Computed values

| Crystal | Space group | System | Theory | Result |
|---|---|---|---|---|
| TaNbC | P3m1 | under biaxial strain of +3% in the (11-20) plane, other dimensions fixed | DFT (PBEsol) | ⟨d_NN⟩ 2.197 Å; smallest first-neighbour distance of tantalum 2.192 Å; maximum first-shell bond length around tantalum 2.224 Å |
| Pt3PdSi4 | Pm | applied [001]–[100] shear of +3.6% | DFT (PBEsol) | ⟨d_NN⟩ 2.420 Å; smallest first-neighbour distance of silicon 2.385 Å; maximum first-shell bond length around silicon 2.854 Å |